PtF3 adsorbed on Pt(111)
functional: rev-vdW-DF2
zero-point energy change on adsorption (ΔZPE): 0.04 eV
net QTAIM charge on the adsorbate: -0.61 e
adsorbate-induced work function change, one adsorbate per 1.29 nm²: 0.84 eV
largest harmonic frequency of the adsorbed species: 565 cm^-1

CH2CHCHCH2/Rh(100) adsorption system
functional: rev-vdW-DF2
zero-point energy change on adsorption (ΔZPE): 0.02 eV
net QTAIM charge on the adsorbate: -0.15 e
adsorbate-induced work function change, one adsorbate per 1.16 nm²: -0.58 eV
largest harmonic frequency of the adsorbed species: 3043 cm^-1

Al(Me-amd)Cl2 adsorbed on Al/Cu-terminated θ-CuAl2(101), Me-amd: N,N'-dimethylacetamidinate
functional: rev-vdW-DF2
remark: some starts fell apart, so it may be short-lived
zero-point energy change on adsorption (ΔZPE): 0.03 eV
net QTAIM charge on the adsorbate: -0.40 e
adsorbate-induced work function change, one adsorbate per 1.41 nm²: -0.47 eV
largest harmonic frequency of the adsorbed species: 3075 cm^-1

Al(acac)I2* on Al-terminated NiAl(100), acac: acetylacetonate
functional: rev-vdW-DF2
zero-point energy change on adsorption (ΔZPE): -0.05 eV
net QTAIM charge on the adsorbate: -2.78 e
adsorbate-induced work function change, one adsorbate per 1.49 nm²: -0.01 eV
largest harmonic frequency of the adsorbed species: 3043 cm^-1